Formula  Symmetry  Method  Spin polarisation of current [%]
K3Mn2Br8  R-3m, No. 166  r²SCAN+U+rVV10  100
Na5V3F12  P-62m  r²SCAN+U  100